Simulation summary

- Co12Mo2WTa (space group P-6m2, #187): PBEsol+DMFT maximum dynamically screened moment of a d shell in the paramagnetic state 0.251 Bohr magnetons, maximum short-time (τ = 0) d-shell moment 1.772 Bohr magnetons, quasi-particle mass in units of the bare band mass 1.540